Simulation summary

- Ta4PTe4 (space group Pbam): r2SCAN+rVV10 principal EFG component V_zz at Ta 23.68 10²¹ V/m², field-gradient asymmetry (V_xx − V_yy)/V_zz at the Ta nucleus 0.19, frequency of the uppermost line in the ¹⁸¹Ta NQR spectrum 387.5 MHz, nuclear quadrupole coupling constant of tantalum-181 1815.2 MHz